{"formula": "HfZrO4", "sg": "Pc", "case": "Ge on Hf's site, net spin 1 μB at charge -1 and 0 μB at charge -2", "xc": "HISS", "remark": "one charge is never the lowest (negative U); such values missed their lab check", "Franck–Condon relaxation energy in charge state -1 after a vertical transition from charge state -2 [eV]": 1.42, "Huang–Rhys S of the final charge state -1 after a vertical transition at the geometry of charge state -2": 27, "effective phonon energy at charge -1, -1/-2 configuration coordinate [meV]": 47, "Franck–Condon relaxation energy in charge state -2 after a vertical transition from charge state -1 [eV]": 1.38, "Huang–Rhys S of the final charge state -2 after a vertical transition at the geometry of charge state -1": 29, "effective phonon energy at charge -2, -1/-2 configuration coordinate [meV]": 43}
{"formula": "Mo3Si", "sg": "Pm-3n", "case": "free-standing 0.74 nm thick (111) film, 11 atomic layers, symmetric Si termination", "xc": "r²SCAN", "density of states at the Fermi level [states/(eV atom)]": 0.792}
{"formula": "Si(110), with one F on each top Si atom", "case": "etch step (*Si)(*SiF)SiF2 + F(g) → (*SiF)SiF3 + *Si• (F• breaking the Si-Si back bond; once the site has reacted with 1 F2), 1.25 nm² cell", "xc": "HSE06-D3(BJ)//r2SCAN+rVV10 with a CCSD(T) cluster correction", "remark": "not checked against measurements", "ΔE (separated reactants → product) [eV]": -4.11}
{"formula": "aqueous conversion of [Co(C2H5O7P2)(H2O)3] (octahedral, quintet, ligand bound by 1 alcohol O and 2 phosphoryl O, protonated at phosphoryl O ×2) to [Co(C2H5O7P2)(H2O)3] (octahedral, singlet, ligand bound by 1 alcohol O and 2 phosphoryl O, protonated at phosphoryl O ×2)", "case": "ligand, in any protonation state: 1-hydroxyethane-1,1-diphosphonate", "xc": "PBE0-D3(BJ)/SMD//B3LYP-D4 with no outer waters", "remark": "not checked against measurements; a ligand is largely a radical, so the oxidation state is only formal", "standard Gibbs energy change (ΔG°, 25 °C) [kJ mol⁻¹]": 38.0}
{"formula": "transition state of the gas-phase addition Mo((CH3)3CN)2Cl2 + CH3OH → Mo((CH3)3CNH)((CH3)3CN)(CH3O)Cl2", "case": "via the spin-singlet route", "xc": "ωB97X-D3(BJ)", "breaking H–O bond length [Å]": 1.31, "MBO(H–O) for the breaking bond": 0.39, "length of the developing molybdenum–oxygen bond [Å]": 2.19, "Mayer bond order of the forming Mo-O bond": 0.49, "length of the developing hydrogen–nitrogen bond [Å]": 1.22, "Mayer bond order of the forming H-N bond": 0.47}
{"formula": "AlP (F-43m) with C on 3.12% of the Al sites (7.6×10²⁰ cm⁻³)", "case": "periodic array of neutral dopants, at the undoped r2SCAN lattice, no spin-orbit coupling", "xc": "HSE06 on r2SCAN geometries", "remark": "not checked against measurements", "shift of the valence band maximum on doping, referenced to the host atomic cores [eV]": 0.033, "Bloch spectral weight of the VB edge [%]": 97, "C-projected weight of the valence-band edge [%]": 0.5, "minority-spin VBM minus majority-spin VBM [eV]": 0.013, "host-core-aligned shift of the conduction band minimum (CBM) with doping [eV]": 0.007, "Bloch spectral weight of the CB edge [%]": 95}
{"formula": "bare Cu(111) surface", "case": "one impact of a neutral 50 eV Ar atom, incidence angle 30° from the surface normal, impact parameters 0.53 and 1.92 Å to two top-layer Cu atoms, slab at 0 K", "xc": "r2SCAN molecular dynamics", "remark": "one trajectory, not a mean", "kinetic energy of the retained atoms at the end of the 538 fs run [eV]": 5.04, "potential energy change at the end of the simulation (538 fs) [eV]": 7.12, "energy extracted by the damping forces emulating the rest of the solid over the whole 538 fs run [eV]": 29.95}
{"formula": "cubic GaSb", "case": "hydrogen substitutional on antimony, charge state 0, off-center H resembling a vacancy-interstitial pair, defect density 1e20 cm⁻³", "xc": "r2SCAN + T-matrix and Boltzmann transport", "remark": "this method missed its lab check; rough, as an atom is too loosely held to be harmonic", "κ_L (300 K, defect mass perturbation only) [W/m·K]": 25.7, "phonon thermal conductivity at 300 K with defect-induced force-constant changes but no mass difference [W/m·K]": 7.87}
{"formula": "zinc-blende CdTe", "sg": "F-43m", "case": "silver substitutional on cadmium, using elemental reference phases for the atomic chemical potentials", "xc": "r2SCAN+rVV10 with HSE06 band edges", "remark": "not checked against measurements", "formation energy (E_F = E_g/2) [eV]": 1.24, "defect charge state q (E_F at midgap) [e]": -1}
{"formula": "clean (010)-oriented NiSi surface (Pnma convention, b shorter than a and c)", "case": "C atom (bonded to 3 H and C; one of 3 alike) of intact adsorbed tBuNH2, 0.89 nm⁻² coverage", "xc": "RPBE ΔSCF on r2SCAN+rVV10 geometries", "remark": "its lab check passed, but had no case like this; the thin slab distorts; the surface is metastable, as it has a lower form", "C 1s BE (vs. E_F, one-point calibration to experiment) [eV]": 285.13}
{"formula": "N replacing O, plus added H, near the interface of an amorphous Al2O3 layer on amorphous InGaZnO4", "case": "2.7 Å from interface 2 on the amorphous InGaZnO4 side", "xc": "HSE", "remark": "one site in one model; shallow levels aren't counted; the passivant doesn't stay bonded at the defect; a nearby site is lower; a lower state of another sort isn't counted; includes a wider rearrangement of the stack; a more oxidized form may be more stable; its depth differs with its charge", "stable charge state at the a-InGaZnO4 VBM [e]": 6}
{"formula": "AlMe2(OiPr) adsorbed on bare In0.5Ga0.5As(110)", "case": "0.51 intact molecules per nm²", "xc": "r2SCAN+rVV10", "remark": "this method missed its lab check; the alloy is an ordered stand-in; counts from the monomer, though the vapour can be largely dimers", "adsorption energy (negative if bound) [eV]": -1.86}
{"formula": "SrF2", "sg": "Fm-3m", "case": "CaF2-type, under uniaxial tensile stress along [110]", "xc": "r²SCAN", "true axial stress σ_t under 1% tensile strain [GPa]": 0.89, "true axial stress σ_t under 2.5% tensile strain [GPa]": 2.18, "true axial stress σ_t under 5% tensile strain [GPa]": 4.22, "true axial stress σ_t under 7.5% tensile strain [GPa]": 6.03, "true axial stress σ_t under 10% tensile strain [GPa]": 7.61, "true axial stress σ_t under 12.5% tensile strain [GPa]": 8.91}
{"formula": "the second intermediate in the aqueous cleavage of the Si-N bond of Si(NH2)3-NH2 (a cluster model of silicon nitride) by acid hydrolysis with H3O⁺", "case": "1 further explicit water, etchant at 1 mol/L, associative path; at this point: adduct", "xc": "ωB97M-V/SMD//B3LYP-D4", "Si-N Wiberg bond order (bond to the leaving group)": 0.44, "IAO-derived charge of the silicon center [e]": 1.75, "leaving N atom charge (IAO) [e]": -0.77, "WBI(Si–O, new bond)": 0.70}
{"formula": "bare Mo(110)", "case": "C atom (bonded to 3 C and Ru) of intact adsorbed Ru(EtCp)2, coverage 0.89 per nm²", "xc": "r2SCAN ΔSCF on r2SCAN+rVV10 geometries", "remark": "its lab check passed, but had no case like this; partly dissociated, with a bond stretched by over 18%", "C 1s BE (vs. E_F, one-point calibration to experiment) [eV]": 284.85}
{"formula": "amorphous SiO2 with 4.1 OH per nm²", "case": "loss peak (mostly the symmetric C-H stretch of CH3 bonded to O) in the infrared difference spectrum (after less before, reacting groups only, field normal to the surface, 20 cm-1 line width) of the step O-H* + O-Hf(OMe)3* → (O)2Hf(OMe)2* + MeOH (earlier: Hf(OMe)4 monomer binds at O-H and loses OMe as MeOH), 1.5 nm² cell", "xc": "r2SCAN+rVV10", "remark": "not checked against measurements; one small patch, and a learned potential made the glass; the product may have lower forms", "I_IR lost per cell (one line of equal height) [km/mol]": 94}
{"formula": "a-InGaO (In:Ga = 1:5)", "case": "In atom (bonded to 5 O; 3.49 Å from the defect) at interstitial H (charge -1; as H on metal; nearest metals Ga at 1.5 Å, Ga at 3.0 Å, Ga at 3.0 Å, Ga at 3.2 Å and Ga at 3.3 Å)", "xc": "r²SCAN", "remark": "such values missed their lab check, which had only other elements; a learned potential made the glass; usually not the lowest form at this charge; the sign means little, as η is near 1", "¹¹⁵In NMR quadrupolar coupling parameter C_Q [MHz]": 216, "quadrupole asymmetry parameter η": 0.94}
{"formula": "wurtzite GaN", "sg": "P63mc", "case": "Mg on Ga's site next to a vacancy of N, net spin 1 μB at charge +1 and 0 μB at charge 0", "xc": "HISS", "remark": "one charge is never the lowest (negative U); such values missed their lab check", "vertical luminescence energy for conduction-band electron capture, initial defect charge +1 [eV]": 1.76, "vertical photoionization energy for electron emission from charge state 0 [eV]": 3.79, "E_em for hole capture at q = 0 (vertical, if radiative) [eV]": 0.27, "vertical valence-band-to-defect transition energy, initial charge +1 [eV]": 2.30}
{"formula": "MgO", "sg": "Fm-3m", "case": "vacancy on the magnesium sublattice neighboring a nitrogen substitutional on oxygen, charge 0, spin 1/2, about Cs symmetry, nucleus: O with 1 N at 1.42 Å and 3 Mg at 1.99 to 2.29 Å, 1.42 Å from the atom with the most spin", "xc": "HSE", "remark": "this charge is never the stable one", "atomic p spin population ρ_p (PAW sphere) [electrons]": 0.155}
{"formula": "vitreous Si2N2O", "case": "reaction Si-N + CH3OH → Si-OCH3 + H-N of one molecule with one Si-N bond, one scissile bond (1.74 Å) chosen for a low-lying product state, attacked Si centre bound to 1 O and 3 N, leaving-group N bound to 3 Si at 115° and 121° to the scissile bond", "xc": "PBE0-D3(BJ) on r2SCAN+rVV10 geometries", "remark": "a learned potential made the glass", "computed supercell bandgap at the Γ point prior to insertion of the molecule [eV]": 4.96, "computed band gap E_g of the simulation cell (Γ point, pre-reactive complex) [eV]": 5.03}
{"formula": "C", "sg": "Fd-3m", "case": "Ga on C's site, charge +1, spin 1, about C3v symmetry", "xc": "r2SCAN on HSE06 geometries", "remark": "probably depends on the cell's size", "spin population summed over all C atoms [electrons]": 1.89, "spin population summed over all Ga atoms [electrons]": 0.11}
{"formula": "rhombohedral BaTiO3", "case": "rhodium substitutional on titanium", "xc": "r2SCAN with HSE06 band edges", "remark": "a charge may not be stable", "ZPL energy for electron capture by the 0 charge state [eV]": 2.38, "lattice relaxation energy for electron capture by the 0 charge state [eV]": 0.74, "average phonon energy for electron capture in charge state 0 [meV]": 71, "lower bound on the Huang–Rhys factor S for electron capture in charge state 0": 10.5, "classical nonradiative multiphonon (NMP) barrier for electron capture in charge state 0 [eV]": 0.90, "FWHM at 300 K of the luminescence from electron capture by a centre of charge 0 [eV]": 0.58}
{"formula": "polar o-Hf0.25Zr0.75O2 with 6.25% of the cations replaced by Sc and 1.56% of the O sites left vacant as compensation", "case": "stress-free, single Zr23Hf7Sc2O63 special quasirandom structure, collective polarization reversal through the nonpolar tetragonal intermediate", "xc": "r2SCAN+rVV10", "cell volume per cation at the saddle point [Å³]": 33.66, "computed energy gap (at the transition state) [eV]": 4.3}
{"formula": "splitting of surface-bound SiH2Cl2 into adsorbed SiHCl2 and one hydrogen adatom on the silicon-terminated (111) face of NiSi2 precovered with 8.7 chlorine atoms per square nanometer", "case": "supercell area of 1.15 nm²", "xc": "harmonic transition-state theory on r2SCAN+rVV10//rev-vdW-DF2", "remark": "the same calculation in rev-vdW-DF2 missed its lab check on clean surfaces' barriers; the surface itself rearranges", "log10 of the forward rate coefficient in s⁻¹ at 200 °C": -8.9, "log10 of the forward rate coefficient in s⁻¹ at 300 °C": -5.3, "log10 of the forward rate coefficient in s⁻¹ at 400 °C": -2.7, "log10 of the probability of reaction per impinging gas molecule at 300 °C, provided the layer does not block it": -19.1}
{"formula": "Br transfer from adsorbed SiBrCl2 to the Mo/Si-terminated tetragonal MoSi2(110) surface to give SiCl2* and Br*", "xc": "RPBE//rev-vdW-DF2", "remark": "the top lies below the separated reactants or products", "energy barrier for the surface reaction from the adsorbed initial state [eV]": -0.12}
{"formula": "reaction in which OH⁻ cleaves the B–O bond of the borosilicate glass model fragment B(OH)2-OSi(OH)3 in an aqueous medium", "case": "6 additional explicit water molecules, 1 M etchant, associative mechanism", "xc": "ωB97M-V/SMD//B3LYP-D4", "remark": "this method missed its lab check", "Gibbs free energy of activation ΔG‡ at 25 °C for the greatest climb from the reactants or any previously reached minimum [kJ mol⁻¹]": 41.2, "log10 of the Eyring rate constant per bond (s⁻¹) at 25 °C and 1 M etchant": 5.6}
{"formula": "amorphous-phase Ga2O3", "case": "O atom (neighbours Ga at 1.85 Å (which has 5 O), Ga at 1.92 Å (4 O), Ga at 1.96 Å (4 O); 2.35 Å from the defect) at an O vacancy holding one H (charge -1; as H on metal; the missing O was bonded to 3 Ga; nearest metals Ga at 1.5 Å, Ga at 1.7 Å, Ga at 2.0 Å, Ga at 3.1 Å and Ga at 3.3 Å)", "xc": "r²SCAN", "remark": "such values missed their lab check; a learned potential made the glass; metals trap two of the electrons", "¹⁷O quadrupolar coupling constant C_Q [MHz]": 5.65, "quadrupole asymmetry parameter η": 0.42}
{"formula": "monoclinic HfO2", "sg": "P21/c", "case": "Y on Hf's site next to a vacancy of O, in its lowest form at each charge", "xc": "HSE", "remark": "not checked against measurements", "ΔE_f (q = -1, E_F = E_VBM) at a hydrostatic volume change ΔV/V_0 = -1.5% [meV]": 90, "ΔE_f (q = -1, E_F = E_VBM) at a hydrostatic volume change ΔV/V_0 = +1.5% [meV]": -79, "ΔE_form (-2% biaxial strain, (001) plane, q = -1, E_F at VBM) [meV]": 224, "ΔE_form (+2% biaxial strain, (001) plane, q = -1, E_F at VBM) [meV]": -214, "formation energy relative to the unstrained crystal at -1% strain under [100] uniaxial stress, charge -1, Fermi energy at the valence band edge [meV]": 54, "formation energy relative to the unstrained crystal at +1% strain under [100] uniaxial stress, charge -1, Fermi energy at the valence band edge [meV]": -58}
{"formula": "BaF2 surface with (111) orientation", "case": "top Ba atom (originally bonded to 7 F) carrying 2 py (py = pyridine), 1.48 nm² supercell", "xc": "r2SCAN+rVV10", "remark": "a state may be metastable", "atomic charge of Ba from Bader analysis [e]": 1.72, "total Bader charge of the ligands [e]": 0.03, "distance the Ba atom is displaced outwards [Å]": 0.21, "minimum Ba-surface bond length [Å]": 2.66, "CN of Ba to the surface (remaining bonds, excluding ligands)": 7}
{"formula": "β-Si3N4", "sg": "P63/m", "case": "Mg on Si's site next to interstitial H, net spin 1 μB at charge 0 and 0 μB at charge -1, in a metastable form at charge -1", "xc": "HISS + one-dimensional multiphonon theory with HSE06 coupling", "remark": "from an extrapolated curve; near or past the s-wave limit, so it only shows fast capture; such values missed their lab check badly, and real capture can be far faster", "hole capture cross-section σ_p at 300 K via direct multiphonon emission, defect charge q = -1 before capture [cm²]": 7.1e-14}
{"formula": "hydroxylated α-Al2O3(0001) (15.3 bridging OH/nm²)", "case": "band of the umbrella of CH3 bonded to Si (3 modes per cell) at the reacting site before the step O-SiMe3* + TiCl4 → O-TiCl3* + SiMe3Cl (earlier: SiMe3(NMe2) binds at O-H and loses NMe2 as HNMe2), 1.4 nm² surface cell", "xc": "GGA-PBEsol", "remark": "not checked against measurements; rough, from few k-points", "in-plane IR intensity per cell (x + y) [km/mol]": 100}
{"formula": "(B, Y) co-doped layered hexagonal AlN with 8.33% B and 8.33% Y on the cation sites, layers held flat", "case": "0 GPa, Al40B4Y4N48 quasirandom supercell, single configuration", "xc": "r2SCAN+rVV10", "remark": "not checked against measurements", "lattice constant a [Å]": 3.305, "c-axis lattice parameter [Å]": 4.295}